First-principles data

Q: What does optB88-vdW//rev-vdW-DF2 give for the dissociation of adsorbed Ru(CO)4 into adsorbed Ru(CO)3 and CO on the Al-terminated RuAl(100) surface (remark: this method puts whole depositions too far uphill)?
A: The reaction energy (each species adsorbed separately) is -0.66 eV.

Task: estimate the r2SCAN+rVV10 result for the reaction [C5H7O2]* + Ru(tmm)(CO)3 → [C5H7O2]Ru(tmm)(CO)2* + CO (Ru(tmm)(CO)3 = tricarbonyl(trimethylenemethane)ruthenium) at a full inhibitor layer of acetylacetone (enol) (bound by Hacac → C5H7O2* + ½ H2; 2.7 per nm²) on clean W(110) surface (1.48 nm² cell) (remark: not checked against measurements).
Answer: reaction energy (from the separated reactants to the adsorbed products) 0.67 eV and reaction energy (from the separated reactants to the separated products) 2.52 eV

Q: What does optB88-vdW//r2SCAN+rVV10 give for the reaction O-H* + HfCp2Me2 → O-Hf(C5H5)2Me* + CH4 (HfCp2Me2 = bis(cyclopentadienyl)dimethylhafnium) at a full inhibitor layer of butanethiol (bound by BuSH + OH* → C4H9S* + H2O; 3.3 per nm²) on amorphous HfO2 with 6.7 OH per nm² (1.19 nm² cell) (remark: not checked against measurements; a surface atom is drawn up, over an unknown barrier; one patch of a glass that a learned potential made; the separated products may be too high)?
A: The reaction energy (from the separated reactants to the separated products) is -0.96 eV.

Task: estimate the r2SCAN on r2SCAN+rVV10 geometries result for the reaction Al-O + HBr → Al-Br + H-O of one molecule with one Al-O bond in Al2O3 with an amorphous structure (at one 1.79 Å bond picked as typical, with the attacked Al bonded to 4 O, and the leaving O to 3 Al at angles of 125° and 134° to the bond) (remark: the same calculation in r2SCAN+rVV10 missed its lab check on reaction energies; a learned potential made the glass; other bonds change too; the search is unsure in glasses with a metal; the molecule falls apart with no barrier).
Answer: reaction energy (from the free gas and the empty glass, negative if favourable) 3.60 eV

Task: estimate the r2SCAN+rVV10 result for the etch step *AuCl2 + *Cl → AuCl3(g) (the Au is an adatom, and takes Cl from the terrace) on Au(111) with 0.9 Cl per nm² on its terrace (1.16 nm² cell) (remark: not checked against measurements).
Answer: reaction energy (to the separated products) 4.10 eV, reaction energy (to the adsorbed product in its lowest form found) 0.47 eV and desorption energy of the gaseous product (from its lowest adsorbed form found) 3.63 eV

Task: estimate the optB88-vdW//r2SCAN+rVV10 result for the reaction H2 → H* + H* on amorphous WO3 surface bearing 4.1 OH groups per square nanometer, a model of the native oxide on W metal (1.46 nm² cell) (remark: not checked against measurements; one patch of a glass that a learned potential made).
Answer: reaction energy (from the separated reactants to the adsorbed products) 0.99 eV

Task: estimate the rev-vdW-DF2 result for Al(CH3)Cl2* dissociation to Al(CH3)Cl* + Cl* on the NiAl(110) surface exposing both Al and Ni (remark: this method puts whole depositions too far uphill).
Answer: reaction energy (each species adsorbed separately) 0.27 eV

Q: What does rev-vdW-DF2 give for the dissociation of adsorbed NH2NH into adsorbed NH2N and H on Ir(211) (remark: not checked against measurements)?
A: The reaction energy (each species adsorbed separately) is -0.36 eV.